{"compound": "zinc gallium oxide (ZnGa2O4)", "space_group": "Cmcm", "method": "HSE06+BSE", "power reflection coefficient at 589 nm [%]": 12.13, "refractive index at 589 nm": 2.069, "measured": "ZnGa2O4 (spinel, Fd-3m): refractive index = 1.948 (single crystal, at 600 nm, ellipsometry)"}
{"compound": "RbLiGeF6", "space_group": "P312", "method": "BEEF-vdW", "C33 [GPa]": 40.78, "C44 [GPa]": 13.04, "Poisson's ratio (Voigt–Reuss–Hill average)": 0.303, "longitudinal acoustic velocity (polycrystalline average) [km s⁻¹]": 3.739, "polycrystalline shear wave velocity [km s⁻¹]": 1.987, "elastic Debye temperature θ_D [K]": 259.8}
{"compound": "Ge6Si5C3", "space_group": "Cm", "method": "DFT-HSE06", "remark": "doubtful", "calculated direct gap E_g,dir [eV]": 0.246}
{"compound": "potassium lead chloride (K2PbCl4)", "space_group": "C2/m", "system": "+1.6% biaxial strain in the (001) plane", "method": "PET-OMAD-S (machine-learned potential)", "cell volume per atom [Å³/atom]": 31.3}
{"compound": "V-Mn compound VMn8", "space_group": "I4/mmm", "method": "DFT-PBEsol", "E_f [eV/atom]": 0.01}
{"compound": "LiCd2AlSe4", "space_group": "I-4", "method": "DFT-PBEsol", "effective mass of electrons [m_e]": 0.16}
{"compound": "GaBP2", "space_group": "P-4m2", "method": "DFT-PBEsol", "elastic Debye temperature θ_D [K]": 617.9}
{"compound": "Ruddlesden–Popper Sr3Ti2O7", "space_group": "I4/mmm", "method": "DFT-r2SCAN", "a [Å]": 3.908, "unit cell dimension c [Å]": 20.38, "ρ_calc [g/cm^3]": 5.020, "mean nearest-neighbour (NN) spacing [Å]": 2.114, "shortest Sr–X distance (X in the first shell) [Å]": 2.488, "first-shell Sr bond distance (max.) [Å]": 2.770, "measured": "a = 3.9 Å (Ruddlesden-Popper n=2)"}
{"compound": "PtPdZnGa", "space_group": "P4mm", "method": "PET-OMAD-S (machine-learned potential)", "E_f [eV/atom]": -0.58}
{"compound": "Ag7Al", "space_group": "I4/mmm", "method": "PET-OMAD-S (machine-learned potential)", "C44 [GPa]": 50.60, "Poisson's ratio (Voigt–Reuss–Hill average)": 0.347, "longitudinal acoustic velocity (polycrystalline average) [km s⁻¹]": 4.066, "polycrystalline shear wave velocity [km s⁻¹]": 1.970, "elastic Debye temperature θ_D [K]": 259.4}
{"compound": "CaMg5GaSn", "space_group": "C2/c", "method": "DFT-PBEsol", "elastic Debye temperature θ_D [K]": 317.0}
{"compound": "PI5", "space_group": "P4/nmm", "method": "v2-sregTM", "remark": "doubtful", "density of states within about 0.4 eV of the Fermi energy [states/eV per atom]": 0.684}